Calculated properties

Compound, Case, Functional, Mean interatomic distance from N to its bonded neighbors [Å]
"GaN (wurtzite), Sr content 8.33% and Si content 8.33% of cation sites", "stress-free, one quasi-random Ga40Sr4Si4N48 cell", r2SCAN+rVV10, 1.929